DFT results

4H-carborundum, hydrogen-vacancy pair (H$_{i}$–V$_{Si}$), Si_k site, net magnetic moment 1 μB when the charge is -2 and 0 μB when it is -3 by r²SCAN → ΔQ (-2/-3) 0.70 amu^½ Å, maximum atomic displacement between charge states -2 and -3 0.07 Å